DFT-LDA gives NiSrSO2 (Cmcm, no. 63) (remark: doubtful: it includes the strain energy of another functional's geometry) an alloy formation enthalpy from the P63/mmc parent compounds SrNiO3 and SrNiS3 of 117.2 meV atom⁻¹.